DFT results

- CrH₂ [I4/mmm]: r2SCAN meta-GGA maximum ρλ over the transport axes 29.0 ×10⁻¹⁶ Ω m²